1. the reaction CH3Cl* → CH3* + Cl* on Ni(111): rev-vdW-DF2 C-Cl separation at the saddle point for the dissociating bond 2.56 angstrom, magnitude of the imaginary frequency at the transition state in the rigid-slab approximation 156 1/cm, net Bader charge on the adsorbate in the activated complex -0.32 e, ΔE_ZPE‡ for the forward reaction -0.13 eV
2. CH3Cl* dissociation to CH3* + Cl* on Si-terminated PtSi(011) (cell axes ordered b < a < c): rev-vdW-DF2 C-Cl separation at the saddle point for the dissociating bond 2.40 angstrom, magnitude of the imaginary frequency at the transition state in the rigid-slab approximation 275 1/cm, net Bader charge on the adsorbate in the activated complex -0.41 e, ΔE_ZPE‡ for the forward reaction -0.09 eV
3. CH3Cl(ads) → CH3(ads) + Cl(ads) on Al-terminated Al3Ta(110): rev-vdW-DF2 C-Cl separation at the saddle point for the dissociating bond 2.35 angstrom, magnitude of the imaginary frequency at the transition state in the rigid-slab approximation 307 1/cm, net Bader charge on the adsorbate in the activated complex -0.58 e, ΔE_ZPE‡ for the forward reaction -0.09 eV
4. CH3Cl(ads) → CH3(ads) + Cl(ads) on Al-terminated Al3Ti(110): rev-vdW-DF2 C-Cl separation at the saddle point for the dissociating bond 2.34 angstrom, magnitude of the imaginary frequency at the transition state in the rigid-slab approximation 352 1/cm, net Bader charge on the adsorbate in the activated complex -0.51 e, ΔE_ZPE‡ for the forward reaction -0.08 eV